Mg<sub>2</sub>SrI<sub>6</sub>, two-dimensional crystal by SCAN => CBM depth below vacuum 2.66 eV
(100) ordered CdS<sub>0.2</sub>Se<sub>0.8</sub> surface [I-4m2, #119], 6.4 Å film by HISS => CBM depth below vacuum 3.76 eV
InAl2P3 [Cc], (010) surface, 17.8 Å film by r2SCAN => CBM depth below vacuum 4.13 eV
(010) Mg<sub>2</sub>CaS<sub>3</sub> surface [Immm, #71], 10.8 Å film by HSE06 => CBM depth below vacuum 1.67 eV
ordered AgBr<sub>0.5</sub>I<sub>0.5</sub> [P6<sub>3</sub>mc, #186], two-dimensional crystal, 1 layer by r²SCAN+D3(BJ) (remark: doubtful) => CBM depth below vacuum 4.23 eV
Hf2S3Se [Pm], sheet, 4 layers by LDA => CBM depth below vacuum 5.45 eV
(111) OsBa<sub>2</sub>H<sub>6</sub> surface [Fm-3m, #225], 18.4 Å film by HSE06 => CBM depth below vacuum 0.78 eV
Ca2MoO5 [C2], (100) surface, 12.9 Å film by HSE06 => CBM depth below vacuum 2.11 eV
(100) FrAsSe<sub>3</sub> surface [P2<sub>1</sub>, #4], 14.8 Å film by HSE06 => CBM depth below vacuum 2.91 eV
3R-WS2 [R3m], sheet, 2 layers by r²SCAN+rVV10 (remark: doubtful) => CBM depth below vacuum 4.04 eV
(010) orthorhombic KCNS surface, 13.1 Å film by PBEsol => CBM depth below vacuum 1.92 eV
(110) BiSnCuTe<sub>3</sub> surface [P2<sub>1</sub>/m, #11], 7.7 Å film by HSE06 => CBM depth below vacuum 3.83 eV